Calculated properties

Formula	Symmetry	System	Theory	Remark	Result
SeP₂O₆F₂	P3̄	-	SCAN+rVV10	doubtful	electron band mass 3.58 m₀
CdNiC₂O₆	R3̄	biaxially strained by +2% in the (0001) plane	SevenNet-0 (machine-learned potential)	-	V/N 10.7 Å^3/atom